DFT results

Calculations on interstitial Mn in diamond cubic Si (space group Fd-3m) (charge 0, spin 3/2, about C3v symmetry, nucleus: Si with 4 Si at 2.35 to 2.36 Å, 4.5 Å from the atom with the most spin, mean of 6 alike) with r2SCAN on HSE06 geometries yield an atomic spin population (Voronoi partitioning) of -0.002 electrons.